Calculated properties

TaWCo6 in #187 by GGA-PBEsol → shear modulus 150 GPa, Young's modulus E 384 GPa
Mn2Fe3Si in #194 by r²SCAN → shear modulus 85 GPa, Young's modulus E 208 GPa
Hf2Ti2C3N in #160 by r²SCAN → shear modulus 199 GPa, Young's modulus E 473 GPa
TiV8Zn3Ga2C4 in #187 by r²SCAN → shear modulus 111 GPa, Young's modulus E 272 GPa
TiNbNH in #156 by r²SCAN → shear modulus 108 GPa, Young's modulus E 278 GPa
Mn2VAl in #225 by r²SCAN → shear modulus 82 GPa, Young's modulus E 195 GPa
δ-WN by r²SCAN → shear modulus 175 GPa, Young's modulus E 459 GPa [observed: WN (phase not stated): Young's modulus 390 GPa (single crystal)]
Ba6Y2Ti4O17 in #194 by r²SCAN → shear modulus 56 GPa, Young's modulus E 144 GPa
Mg4Zn4TeSe5S2 in #121 by r²SCAN → shear modulus 23 GPa, Young's modulus E 62 GPa
tetragonal inverse spinel Mg2SnO4 by r²SCAN → shear modulus 75 GPa, Young's modulus E 192 GPa
Ta2Ni3Zn in #194 by r²SCAN → shear modulus 98 GPa, Young's modulus E 256 GPa
Ti4Re2Co3Be in #123 by r²SCAN → shear modulus 85 GPa, Young's modulus E 222 GPa
NiZnAl2 in Pnma by r²SCAN → shear modulus 53 GPa, Young's modulus E 138 GPa
Ti6Ge2Si in #189 by r²SCAN → shear modulus 84 GPa, Young's modulus E 210 GPa
Cd9O2S7 in #115 by r²SCAN+rVV10 → shear modulus 17 GPa, Young's modulus E 47 GPa
DyCu2Si2 in #139 by r²SCAN → shear modulus 81 GPa, Young's modulus E 200 GPa